Simulation summary

Calculations on the (110) surface of BaInTaO5 in C2/c (11.0 Å film) with r²SCAN yield a theoretical direct band gap of 3.216 eV.

Calculations on the (110) surface of Rb2NaRhF6 in Fm-3m (6.0 Å film) with HSE yield a theoretical direct band gap of 4.343 eV.

Calculations on a sheet of InSbS3 in C2/m (1 layer) with r²SCAN+D3(BJ)-ATM yield a theoretical direct band gap of 1.844 eV.

With TM, we obtain for the (10-10) surface of KRhTe2 in P-3m1 (10.6 Å film) (remark: doubtful: the gap is so narrow that the bands may be crossed or inverted) a theoretical direct band gap of 0.265 eV.

Calculations on a (110)-oriented orthorhombic lead chloride surface (5.4 Å thick layer) with HSEsol yield a theoretical direct band gap of 4.664 eV. In experiments on bulk PbCl2 (orthorhombic, Pnma), the band gap is 4.86 eV (5 K, from n=1 and n=2 excitons, assumed hydrogenic, exciton series).

With HSE06@PBE, we obtain for orthorhombic LaSO in Cmce a theoretical direct band gap of 3.146 eV.

With mBEEF, we obtain for a (11-20)-oriented trigonal CdGeTeO6 surface in P312 (10.1 Å thick layer) a theoretical direct band gap of 1.219 eV.

With r²SCAN, we obtain for tetragonal ordered Sc0.5In0.25Al0.25N in P4/mmm a theoretical direct band gap of 1.275 eV.